First-principles data

Task: estimate the DFT (PBEsol) result for PdAu (R-3m) (-0.5% biaxial strain in the (10-10) plane).
Answer: unit-cell edge length a 2.827 Å, unit cell dimension c 13.66 Å, ρ 16.08 g/cm³, average nearest-neighbor distance ⟨dNN⟩ 2.797 Å, shortest center-to-vertex distance in the Au coordination polyhedron 2.797 Å and maximum first-shell bond length around gold 2.827 Å

Task: estimate the r2SCAN meta-GGA result for Sr₃ZrHf₂O₉ (#123) (-1.5% isotropic strain within the (110) plane).
Answer: unit-cell edge length a 4.112 Å, unit cell dimension c 12.18 Å, ρ 6.899 g/cm³, average nearest-neighbor distance ⟨dNN⟩ 2.206 Å, shortest center-to-vertex distance in the Sr coordination polyhedron 2.870 Å and maximum first-shell bond length around strontium 2.944 Å

Task: estimate the DFT (PBE) result for Hg₄S₂SeTe (#156) (-3% isotropic strain within the (112̄0) plane).
Answer: unit-cell edge length a 4.345 Å, unit cell dimension c 28.06 Å, ρ 7.530 g/cm³, average nearest-neighbor distance ⟨dNN⟩ 2.620 Å, shortest center-to-vertex distance in the S coordination polyhedron 2.556 Å and maximum first-shell bond length around sulfur 2.675 Å

Q: What does DFT (PBE) give for Mg3Zn4O7 (R3m) (+2% biaxial strain in the (11-20) plane)?
A: The unit-cell edge length a is 3.305 Å, the unit cell dimension c is 57.05 Å, the ρ is 4.197 g/cm³, the average nearest-neighbor distance ⟨dNN⟩ is 2.011 Å, the shortest center-to-vertex distance in the Zn coordination polyhedron is 2.015 Å and the maximum first-shell bond length around zinc is 2.031 Å.